compound; space group; system; functional; remark; result
InGaZnO4 in the amorphous phase; -; "O atom (bonded to 3 In and 1 Ga; 2.95 Å from the defect) at an O vacancy (charge +2; the missing O was bonded to 2 In, 1 Ga and 1 Zn; nearest metals Ga at 2.2 Å, Zn at 2.4 Å, In at 2.4 Å, In at 3.0 Å and Zn at 3.4 Å)"; LAK on r2SCAN geometries; "such values missed their lab check; a learned potential made the glass"; ¹⁷O NMR quadrupolar coupling parameter C_Q 2.56 MHz
monoclinic HfO2; P2_1/c, monoclinic; manganese at an interstitial site; r2SCAN with HSE06 band edges; a lower state may be missing; lowest thermodynamically stable charge state -2 e
OH-terminated α-cristobalite SiO2(101), 4.9 single SiOH/nm²; -; "reaction O-SiMe2(NMe2)* + NH2 → O-SiMe(NMe2)(CH2)* + NH3 (hydrogen abstraction by a radical; following O-H* + SiMe2(NMe2)2 → O-SiMe2(NMe2)* + HNMe2; the grafted Si is bonded to one O of the surface), periodic surface cell, 1.63 nm²"; transition-state theory on HSE06-D3(BJ)//r2SCAN+rVV10; "not checked against measurements; depends on whether the radical takes a hydrogen bond"; "decadic logarithm of the rate per available site in 1/s, from the gas phase over the barrier, at 1 Torr and 100 °C 0.6; decadic logarithm of the rate per available site in 1/s, from the gas phase over the barrier, at 1 Torr and 200 °C 1.2; decadic logarithm of the rate per available site in 1/s, from the gas phase over the barrier, at 1 Torr and 300 °C 1.6; decadic logarithm of the rate per available site in 1/s, from the gas phase over the barrier, at 1 Torr and 400 °C 1.9; log10 of the rate constant in s⁻¹ from the adsorbed state at 100 °C 7.3; log10 of the rate constant in s⁻¹ from the adsorbed state at 200 °C 8.3"
a stack of α-In2Se3 (fourfold side down), α-In2Se3 (fourfold side down) and α-In2Se3 (fourfold side up) (bottom to top) in AbBcA BcCaB CbAaC stacking; -; sites lettered from the bottom, anions in capitals; rev-vdW-DF2 with spin-orbit coupling; "not checked against measurements; rough, as the gap is nearly or fully closed; a negative gap means that bands overlap"; calculated VBM–CBM gap 0.0 eV
bare ruthenium(0001); -; "MoCl5 adsorbed on a full inhibitor layer of 3-hexyne (bound by hexyne → C6H9* + ½ H2; 3.2 per nm²), less one molecule per cell,, simulation cell cross-section 1.57 nm²"; transition-state theory on r2SCAN+rVV10; "not checked against measurements; with estimated vibrations"; "Arrhenius desorption activation energy of the intact molecule at 400 °C 2.70 eV; log10 A (s⁻¹), molecular desorption, 400 °C 18.6; 250 °C rate constant for desorption as the intact molecule, as log10(k/s⁻¹) -7.4; 400 °C rate constant for desorption as the intact molecule, as log10(k/s⁻¹) -1.6; 550 °C rate constant for desorption as the intact molecule, as log10(k/s⁻¹) 2.1"
H-covered Si(001)-2×1; -; "reaction PH3(g) + H* → PH2* + H2(g) (exchange with a surface group; the two bonds swap partners) at a surface Si atom, periodic surface cell, 2.36 nm²"; ωB97M-V//r2SCAN+rVV10; not checked against measurements; "energy barrier measured from the adsorbed state 2.60 eV; apparent barrier referenced to separated reactants 2.31 eV; reverse barrier from the adsorbed products 2.57 eV; overall reaction barrier, maximum energy rise from any state to a subsequent state, including product desorption 2.60 eV"
gas-phase reaction WCl5(OH) → WCl4(OH) + Cl; -; -; CCSD(T)//PBE0-D3(BJ); -; DH_298 (bond dissociation enthalpy) 198.2 kJ mol⁻¹
loss of one H atom from adsorbed BH3 to the Mo(110) surface, leaving BH2* and H*, at a boron precoverage of 23.2 atoms per nm²; -; cell cross-section 1.12 nm^2; harmonic transition-state theory on rev-vdW-DF2; "this method missed its lab check on clean surfaces' barriers; an adsorbed state may be short-lived"; base-10 logarithm of the per-site reverse rate constant in s⁻¹ at 300 °C and unit coverages 8.8
indium phosphide InP; -; copper at an interstitial site; DD-RSH-CAM + a hydrogenic model with r2SCAN's band mass; "a lower state may be missing; less sure for a partly filled d or f shell; this method missed its lab check"; "(0/+) charge transition level above the VBM 1.45 eV; donor ionization energy (0/+) 0.00 eV"
*CH2CH(CH2)OH → *CH2C(CH2)OH + *H over Ir(111); -; -; rev-vdW-DF2; this method missed its lab check; barrier height from the adsorbed reactant to the transition state 0.57 eV
tungsten carbide WC; P-6m2, hexagonal; O(i) diffusion, parallel to [001], where diffusion is fastest; PBEsol + harmonic transition-state theory on rescaled r2SCAN geometries and vibrations; "not checked against measurements; a lower path may have been missed; most of the impurity would be trapped at vacancies, so a measured diffusivity would be lower"; "log₁₀ D (D in m²/s) at 100 °C -42.9; log₁₀ D (D in m²/s) at 400 °C -26.2; log₁₀ D (D in m²/s) at 800 °C -18.4; effective activation energy of diffusivity, −k_B d(ln D)/d(1/T), at 400 °C 2.78 eV; log10 of the diffusion pre-exponential factor D_0 (m²/s) at 400 °C -5.3"
the gas-phase ion-pair formation e⁻ + triaz → CH3CHNNNCH(CH3)2⁺ + CH3⁻ + e⁻; -; parent molecule: the neutral radical of the 1,3-diisopropyltriazenido ligand; ωB97M-V//ωB97X-D3(BJ); not checked against measurements; thermochemical threshold E_th(0 K) 9.18 eV
neutral Si–N hydrolysis of Si(NH2)F2-N(SiH3)2 (Si3N4 cluster model) in water; -; pure water, 3 explicit water molecules added, via the associative pathway; r2SCAN-D4/SMD//B3LYP-D4; this method missed its lab check; "Int3 adduct free energy vs. free reactants (25 °C) -14.0 kJ mol⁻¹; Gibbs free energy change at 25 °C from the separated reactants to transition state 4 (in which 3 H transfers occur) 9.3 kJ mol⁻¹; G(INT4, adduct) − G(separated reactants) at 25 °C -29.2 kJ mol⁻¹; Gibbs energy change from the separated reactants to the fifth transition state (Si–N bond rupture) at 25 °C -22.0 kJ mol⁻¹; relative Gibbs energy of the post-reaction complex (25 °C, separated reactants as zero) -66.2 kJ mol⁻¹"
adsorbed AlF on the (211) surface of rhodium; -; cell cross-section 1.07 nm^2; RPBE//rev-vdW-DF2; not checked against measurements; "integral adsorption energy per adsorbate at 0.9 nm⁻² (negative if bound) -3.40 eV; integral adsorption energy per adsorbate at 5.6 nm⁻² (negative if bound) -3.46 eV; integral adsorption energy per adsorbate at 11.2 nm⁻² (negative if bound) -3.25 eV"
gas-phase reaction SiH(NMe2)3 + H2O → SiH(NMe2)2(OH) + HNMe2; -; -; PBE0-D3(BJ); "not checked against measurements; the barrier from the reactants' complex may be much higher"; "enthalpy of activation at 298 K (one step, relative to separated reactants) 60.4 kJ mol⁻¹; ΔS^‡ of the elementary step at 298 K and 1 bar, vs. separated reactants -160 J/(mol K)"
rutile GeO2; P42/mnm; vacancy of Ge, charge -3, spin 1/2, about C1 symmetry, nucleus: O with 2 Ge at 1.91 to 1.92 Å, with the most spin; DD-PBE0 on HSE06 geometries; -; "isotropic part of the ¹⁷O hyperfine tensor -50.9 MHz; oxygen-17 anisotropic hyperfine constant b, defined by A∥ = a + 2b -133 MHz; e²qQ/h for ¹⁷O -13.5 MHz; spin density integrated over the atom's Voronoi cell 0.893 electrons"
bare α-Al2O3(0001); -; S atom (bonded to H and C, and to Al of the surface) of intact adsorbed EtSH, coverage 0.73 per nm²; HSE06 ΔSCF on r2SCAN+rVV10 geometries; not checked against measurements; S 2p3/2 XPS chemical shift with respect to gaseous ethanethiol (S bonded to H and C) 0.73 eV